With LAK on r2SCAN geometries, we obtain for an O atom (bonded to 2 In, 1 Ga and 1 Zn; 3.00 Å from the defect) at interstitial H (charge -1; as H on metal; nearest metals Ga at 1.7 Å, Zn at 1.7 Å, Zn at 3.4 Å, In at 3.6 Å and Zn at 3.6 Å) in underdense amorphous InGaZnO₄ of density 4.75 g/cm³ (remark: such values missed their lab check; a learned potential made the glass; usually not the lowest form at this charge) a quadrupole coupling C_Q of ¹⁷O of 2.00 MHz.